LiAuC$_{2}$ (No. 187); DFT-r2SCAN; distance to the next valence band: 0.00 eV
CsKHfO3 (Cmcm); DFT-r2SCAN; distance to the next valence band: 0.04 eV
Rb2TeO3 (C2/m); DFT-r2SCAN; distance to the next valence band: 0.05 eV
C11H11AgN2O3S (P-1); r2SCAN+rVV10; distance to the next valence band: 0.18 eV